Computed values

formula & case & functional & remark & result \\
\hline
MoCl5 adsorbed on amorphous HfO2 with 6.7 F per nm² & coverage 0.84 per nm², intact & r2SCAN+rVV10 & partly dissociated, with a bond stretched by over 18%; one small patch, and a learned potential made the glass; the surface is metastable, as it has a lower form; a bond of the surface opens & E$_{def}$(surface) 7.11 eV; deformation energy of the adsorbate 2.22 eV; ΔE$_{int}$ of the deformed adsorbate and slab -11.18 eV; nonlocal dispersion contribution to the adsorption energy -0.61 eV; adsorption-induced change in zero-point energy 0.04 eV; highest harmonic ν̃ of the adsorbate 907 1/cm \\
SiMe3(NMe2) adsorbed on chlorinated α-Al2O3(0001), with 5.1 terminal Cl and 5.1 bridging OH per nm² & coverage 0.73 per nm², intact & r2SCAN+rVV10 & - & E$_{def}$(surface) 0.00 eV; deformation energy of the adsorbate 0.01 eV; ΔE$_{int}$ of the deformed adsorbate and slab -0.34 eV; nonlocal dispersion contribution to the adsorption energy -0.26 eV \\
aniline adsorbed on bare rutile GeO2(110) & coverage 0.93 per nm², intact & r2SCAN+rVV10 & - & E$_{def}$(surface) 0.56 eV; deformation energy of the adsorbate 0.10 eV; ΔE$_{int}$ of the deformed adsorbate and slab -2.88 eV; nonlocal dispersion contribution to the adsorption energy -0.54 eV \\
SiHMe3 adsorbed on bare GaN(10-10) & coverage 1.01 per nm², intact & r2SCAN+rVV10 & at best metastable, as a reacted form is lower in r2SCAN+rVV10 & E$_{def}$(surface) 0.06 eV; deformation energy of the adsorbate 0.09 eV; ΔE$_{int}$ of the deformed adsorbate and slab -1.08 eV; nonlocal dispersion contribution to the adsorption energy -0.34 eV \\
O$_{3}$ adsorbed on bare Ge(111), with adatoms and rest atoms (2×2) & coverage 0.60 per nm², intact & r2SCAN+rVV10 & at best metastable, as a reacted form is lower in r2SCAN+rVV10; a bond of the surface opens & E$_{def}$(surface) 1.45 eV; deformation energy of the adsorbate 1.43 eV; ΔE$_{int}$ of the deformed adsorbate and slab -5.80 eV; nonlocal dispersion contribution to the adsorption energy -0.18 eV; adsorption-induced change in zero-point energy 0.03 eV; highest harmonic ν̃ of the adsorbate 842 1/cm \\
SiH3(NMe2) adsorbed on β-Si3N4(0001) with 6.0 Si-H and 6.0 NH per nm² & coverage 0.67 per nm², intact & r2SCAN+rVV10 & - & E$_{def}$(surface) 0.01 eV; deformation energy of the adsorbate 0.01 eV; ΔE$_{int}$ of the deformed adsorbate and slab -0.50 eV; nonlocal dispersion contribution to the adsorption energy -0.28 eV \\
atomic N adsorbed on Co(0001), with a full layer of H in fcc hollows & coverage 1.19 per nm² & r2SCAN+rVV10 & at best metastable, as a reacted form is lower in r2SCAN+rVV10 & E$_{def}$(surface) 0.99 eV; ΔE$_{int}$ of the deformed adsorbate and slab -4.42 eV; nonlocal dispersion contribution to the adsorption energy -0.13 eV; adsorption-induced change in zero-point energy 0.10 eV; highest harmonic ν̃ of the adsorbate 661 1/cm \\
SiMe3(NHSiMe3) adsorbed on bare wurtzite ZnO(10-10) & coverage 0.54 per nm², intact & r2SCAN+rVV10 & at best metastable, as a reacted form is lower in r2SCAN+rVV10 & E$_{def}$(surface) 0.45 eV; deformation energy of the adsorbate 0.54 eV; ΔE$_{int}$ of the deformed adsorbate and slab -2.73 eV; nonlocal dispersion contribution to the adsorption energy -0.66 eV \\
atomic N adsorbed on bare InAs(110) & coverage 0.64 per nm² & r2SCAN+rVV10 & a bond of the surface opens & E$_{def}$(surface) 1.46 eV; ΔE$_{int}$ of the deformed adsorbate and slab -4.24 eV; nonlocal dispersion contribution to the adsorption energy -0.06 eV; adsorption-induced change in zero-point energy 0.08 eV; highest harmonic ν̃ of the adsorbate 767 1/cm \\
GaMe3 adsorbed on InP(100)-(2×2), ending in P dimers with one H each & coverage 0.72 per nm², intact & r2SCAN+rVV10 & at best metastable, as a reacted form is lower in r2SCAN+rVV10 & E$_{def}$(surface) 0.08 eV; deformation energy of the adsorbate 0.20 eV; ΔE$_{int}$ of the deformed adsorbate and slab -1.24 eV; nonlocal dispersion contribution to the adsorption energy -0.33 eV \\
Ta(NMe2)5 adsorbed on bare Cu2O(111) & coverage 0.81 per nm², intact & r2SCAN+rVV10 & - & E$_{def}$(surface) 0.90 eV; deformation energy of the adsorbate 2.23 eV; ΔE$_{int}$ of the deformed adsorbate and slab -5.54 eV; nonlocal dispersion contribution to the adsorption energy -1.20 eV \\
BF$_{3}$ adsorption on clean P4_2/mnm SnO$_{2}$(110) & coverage 0.78 per nm², intact & r2SCAN+rVV10 & at best metastable, as a reacted form is lower in r2SCAN+rVV10 & E$_{def}$(surface) 0.57 eV; deformation energy of the adsorbate 1.88 eV; ΔE$_{int}$ of the deformed adsorbate and slab -3.52 eV; nonlocal dispersion contribution to the adsorption energy -0.30 eV; adsorption-induced change in zero-point energy 0.04 eV; highest harmonic ν̃ of the adsorbate 1341 1/cm \\